Simulation summary

Within HSE06 hybrid DFT, Bi2Sr2O2Te3 in #12 (remark: doubtful) is found to have a hole mass (harmonic mean over directions) of 0.260 m_e.
Within r2SCAN meta-GGA, the (11-20) facet of MgGeSb2 in #156 (film 8.9 angstroms in thickness) is found to have a mean distance to the nearest neighbour of 2.634 Å, a distance between the film's outermost nuclei of 8.044 Å and a shortest distance between two atoms of 2.514 Å.